DFT results

HSE06+SOC gives p-type conduction in BaH2TeO2F4 (No. 31) (remark: The holes are so heavy that they may hop rather than move in bands, which the calculation assumes) a Seebeck coefficient at 900 K (doping 1e+18 per cm³) of 865 μV/K, a Seebeck coefficient at 900 K (doping 1e+19 per cm³) of 666 μV/K, a Seebeck coefficient at 900 K (doping 1e+20 per cm³) of 468 μV/K and a Seebeck coefficient at 900 K (doping 1e+21 per cm³) of 266 μV/K.

HSE06+SOC predicts that conduction-band electrons in K2SrCdSb2 (No. 26) has a Seebeck coefficient at 900 K (doping 1e+18 per cm³) of -386 μV/K, a Seebeck coefficient at 900 K (doping 1e+19 per cm³) of -224 μV/K and a Seebeck coefficient at 900 K (doping 1e+20 per cm³) of -105 μV/K.

r²SCAN+SOC predicts that conduction-band electrons in low-temperature La2WO6 (remark: The electrons are so heavy that they may hop rather than move in bands, which the calculation assumes) has a Seebeck coefficient at 900 K (doping 1e+18 per cm³) of -788 μV/K, a Seebeck coefficient at 900 K (doping 1e+19 per cm³) of -590 μV/K, a Seebeck coefficient at 900 K (doping 1e+20 per cm³) of -391 μV/K and a Seebeck coefficient at 900 K (doping 1e+21 per cm³) of -192 μV/K.

r²SCAN+SOC predicts that holes in Sr2CaSnSe4 (P2/m) has a Seebeck coefficient at 900 K (doping 1e+18 per cm³) of 706 μV/K, a Seebeck coefficient at 900 K (doping 1e+19 per cm³) of 509 μV/K, a Seebeck coefficient at 900 K (doping 1e+20 per cm³) of 316 μV/K and a Seebeck coefficient at 900 K (doping 1e+21 per cm³) of 147 μV/K.

r²SCAN+SOC gives conduction-band electrons in NaAuTe (No. 194) (remark: The undoped crystal's own electrons and holes change the coefficient by 10 μV/K or more up to 10¹⁹ per cm³ at 300 K, up to 10²⁰ at 600 K and up to 10²⁰ at 900 K, and the second set's often at heavier doping and lower temperature too. Those values hang on the overlap, and on giving electrons and holes the same relaxation time. r2SCAN can close a real gap) a Seebeck coefficient at 900 K (doping 1e+18 per cm³) of -45 μV/K, a Seebeck coefficient at 900 K (doping 1e+19 per cm³) of -49 μV/K and a Seebeck coefficient at 900 K (doping 1e+20 per cm³) of -70 μV/K.

r²SCAN+SOC gives p-type conduction in HgVO3 (No. 2) a Seebeck coefficient at 900 K (doping 1e+18 per cm³) of 708 μV/K, a Seebeck coefficient at 900 K (doping 1e+19 per cm³) of 509 μV/K, a Seebeck coefficient at 900 K (doping 1e+20 per cm³) of 312 μV/K and a Seebeck coefficient at 900 K (doping 1e+21 per cm³) of 127 μV/K.

r²SCAN+SOC gives electrons in Bi2ZnTiO6 (Cm) a Seebeck coefficient at 900 K (doping 1e+18 per cm³) of -561 μV/K, a Seebeck coefficient at 900 K (doping 1e+19 per cm³) of -364 μV/K, a Seebeck coefficient at 900 K (doping 1e+20 per cm³) of -186 μV/K and a Seebeck coefficient at 900 K (doping 1e+21 per cm³) of -109 μV/K.

r²SCAN+SOC predicts that conduction-band electrons in BaY2MgO5 (No. 71) has a Seebeck coefficient at 900 K (doping 1e+18 per cm³) of -611 μV/K, a Seebeck coefficient at 900 K (doping 1e+19 per cm³) of -414 μV/K, a Seebeck coefficient at 900 K (doping 1e+20 per cm³) of -224 μV/K and a Seebeck coefficient at 900 K (doping 1e+21 per cm³) of -86 μV/K.